compound  system  functional  remark  diffusion barrier of the Cl_CuV_Cu pair along [-101] [eV]  diffusion barrier of the Cl_CuV_Cu pair along [1-21] [eV]  migration energy of the Cl interstitial or interstitialcy along [-101] [eV]  migration energy of the Cl interstitial or interstitialcy along [1-21] [eV]
Cl diffusion along the coincidence interface of Cu(111) with Ru(0001)  matched at 13:12 surface cells, rotated by 16.1°, Ru strained by -2.7% and -2.7%  RPBE  the same calculation in r2SCAN missed its lab check; an idealized interface  1.35  1.35  0.88  0.88